Q: What does SevenNet-l3i5 (machine-learned potential) give for Hf2NbVN2 (Pm, #6)?
A: The minimum optical phonon frequency ω_min at the Γ point (imaginary modes negative) is 77.60 1/cm.

Q: What does MACE-MPA-0 (machine-learned potential) give for Ti2Pt (I4/mmm, #139)?
A: The minimum optical phonon frequency ω_min at the Γ point (imaginary modes negative) is 156.9 1/cm.

Q: What does DFT-HSE06 give for Sc2CH2 (P-3m1) (-0.5% biaxial strain in the (0001) plane)?
A: The minimum optical phonon frequency ω_min at the Γ point (imaginary modes negative) is 220.1 1/cm.

Q: What does DFT-PBEsol give for PdSe2 (P2_1/c, #14) (remark: doubtful: the cell's symmetry or starting geometry may have kept it from a lower structure)?
A: The minimum optical phonon frequency ω_min at the Γ point (imaginary modes negative) is 48.55 1/cm.

Q: What does PET-OMAD-S (machine-learned potential) give for rock-salt PbSe (biaxial ε∥ = +1.2%, (110) plane)?
A: The minimum optical phonon frequency ω_min at the Γ point (imaginary modes negative) is 31.51 1/cm.

Q: What does vdW-DF-cx give for Rh2In3 (P-3m1, #164) (P = 16 GPa)?
A: The minimum optical phonon frequency ω_min at the Γ point (imaginary modes negative) is 123.7 1/cm.

Q: What does DFT-PBEsol give for BaAl2Te4 (I422, #97)?
A: The minimum optical phonon frequency ω_min at the Γ point (imaginary modes negative) is 26.34 1/cm, the lattice thermal conductivity at 300 K, averaged over x, y and z is 1.495 W/m-K, the lattice contribution to the thermal conductivity normal to the c axis at 300 K is 0.950 W/m-K, the κph ∥ c at 300 K is 2.585 W/m-K and the directionally averaged lattice thermal conductivity at 300 K without isotope scattering is 1.508 W/m-K.

Task: estimate the DFT-PBEsol result for Ta5Ge (Cmmm, #65).
Answer: minimum optical phonon frequency ω_min at the Γ point (imaginary modes negative) 47.40 1/cm

Q: What does DFT (LDA) give for LiZrNO (P-6m2, #187)?
A: The minimum optical phonon frequency ω_min at the Γ point (imaginary modes negative) is 229.1 1/cm.

Task: estimate the DFT-r2SCAN result for Ca2YS3 (P-3m1) (-3% uniaxial strain along [0001]).
Answer: minimum optical phonon frequency ω_min at the Γ point (imaginary modes negative) 125.2 1/cm

Task: estimate the DFT-PBEsol result for SrC2N2Se2 (C2/c, #15) (lattice parameters set to CaC2N2Se2 values).
Answer: minimum optical phonon frequency ω_min at the Γ point (imaginary modes negative) 15.81 1/cm, ε∞ (isotropic average) 4.336 and isotropically averaged refractive index n(λ → ∞) 2.082

Task: estimate the DFT-r2SCAN result for AuPt2Zn (P4/mmm).
Answer: minimum optical phonon frequency ω_min at the Γ point (imaginary modes negative) 82.92 1/cm

Task: estimate the DFT-PBEsol result for La6InAgZn4 (I4/mmm, #139).
Answer: minimum optical phonon frequency ω_min at the Γ point (imaginary modes negative) 25.97 1/cm

Task: estimate the MACE-MPA-0 (machine-learned potential) result for Ti5MoCo4 (P4/mmm, #123) (biaxial ε∥ = -1.5%, (110) plane).
Answer: minimum optical phonon frequency ω_min at the Γ point (imaginary modes negative) 53.27 1/cm

Q: What does r2SCAN+D3(BJ) give for GaSeCl (P2_1/m, #11) (lattice parameters set to GaSCl values)?
A: The minimum optical phonon frequency ω_min at the Γ point (imaginary modes negative) is 66.13 1/cm.

Q: What does DFT-r2SCAN give for GeSi2 (Imma, #74) (ε_[010] = -0.5%, uniaxial)?
A: The minimum optical phonon frequency ω_min at the Γ point (imaginary modes negative) is 109.7 1/cm, the lattice thermal conductivity at 300 K, averaged over x, y and z is 59.41 W/m-K and the directionally averaged lattice thermal conductivity at 300 K without isotope scattering is 67.11 W/m-K.

Task: estimate the DFT-r2SCAN result for IrSi2 (Pnnm).
Answer: minimum optical phonon frequency ω_min at the Γ point (imaginary modes negative) 64.85 1/cm

Task: estimate the MACE-MPA-0 (machine-learned potential) result for BaMg3Te4 (P4/mmm, #123).
Answer: minimum optical phonon frequency ω_min at the Γ point (imaginary modes negative) -119.0 1/cm

Q: What does PET-OMat-S (machine-learned potential) give for VFe3Se4 (P-43m)?
A: The minimum optical phonon frequency ω_min at the Γ point (imaginary modes negative) is 44.48 1/cm.

Task: estimate the DFT-HSE06 result for cubic antiperovskite Ca3SnO (biaxial ε∥ = +0.75%, (111) plane).
Answer: minimum optical phonon frequency ω_min at the Γ point (imaginary modes negative) 109.7 1/cm

Q: What does DFT-PBEsol give for MoNi6Al (P4/mmm, #123)?
A: The minimum optical phonon frequency ω_min at the Γ point (imaginary modes negative) is 155.5 1/cm.

Task: estimate the PET-OMat-S (machine-learned potential) result for Sc2TeSe3 (P1) (-3% biaxial strain in the (010) plane).
Answer: minimum optical phonon frequency ω_min at the Γ point (imaginary modes negative) 39.22 1/cm

Task: estimate the SG4 result for stannite-type Cu2ZnGeS4.
Answer: minimum optical phonon frequency ω_min at the Γ point (imaginary modes negative) 75.84 1/cm

Task: estimate the rVV10 result for Sn3GeS2Se6 (P3m1, #156) (biaxial ε∥ = -0.8%, (0001) plane).
Answer: minimum optical phonon frequency ω_min at the Γ point (imaginary modes negative) 15.74 1/cm

Q: What does DFT-r2SCAN give for Al5AsSb4 (R3m, #160)?
A: The minimum optical phonon frequency ω_min at the Γ point (imaginary modes negative) is 40.77 1/cm, the lattice thermal conductivity at 300 K, averaged over x, y and z is 37.36 W/m-K, the lattice contribution to the thermal conductivity normal to the c axis at 300 K is 41.91 W/m-K and the directionally averaged lattice thermal conductivity at 300 K without isotope scattering is 38.34 W/m-K.

Q: What does DFT-HSE06 give for Ba2PtAu (Amm2) (at 3 GPa)?
A: The minimum optical phonon frequency ω_min at the Γ point (imaginary modes negative) is 54.76 1/cm.

Task: estimate the DFT-HSE06 result for CaZr2Ir2 (I4/mmm, #139) (biaxial ε∥ = -3%, (001) plane).
Answer: minimum optical phonon frequency ω_min at the Γ point (imaginary modes negative) 102.9 1/cm

Q: What does DFT-r2SCAN give for KRb3AuICl2 (Pm, #6)?
A: The minimum optical phonon frequency ω_min at the Γ point (imaginary modes negative) is 27.82 1/cm, the ε∞ (isotropic average) is 2.707 and the isotropically averaged refractive index n(λ → ∞) is 1.645.

Q: What does DFT-r2SCAN give for TaPd (P4/nmm, #129) (biaxial ε∥ = +3%, (001) plane)?
A: The minimum optical phonon frequency ω_min at the Γ point (imaginary modes negative) is 126.2 1/cm.

Task: estimate the rVV10 result for Na2MoBr6 (R-3) (-1.5% uniaxial strain along [11-20]).
Answer: minimum optical phonon frequency ω_min at the Γ point (imaginary modes negative) 31.44 1/cm

Task: estimate the PET-OMAD-S (machine-learned potential) result for InGa3AsP3 (R3m, #160).
Answer: minimum optical phonon frequency ω_min at the Γ point (imaginary modes negative) 45.23 1/cm

Task: estimate the PET-OMat-S+D3(BJ) (machine-learned potential) result for Al3P2As (P-4m2).
Answer: minimum optical phonon frequency ω_min at the Γ point (imaginary modes negative) 72.43 1/cm, lattice thermal conductivity at 300 K, averaged over x, y and z 39.74 W/m-K, lattice contribution to the thermal conductivity normal to the c axis at 300 K 46.09 W/m-K, κph ∥ c at 300 K 27.04 W/m-K and directionally averaged lattice thermal conductivity at 300 K without isotope scattering 39.74 W/m-K